First-principles data

Within PET-OMat-S (machine-learned potential), tetragonal Au4Ga2Sn4BiSb (P-42m, no. 111) is found to have a formation energy of -0.12 eV/atom.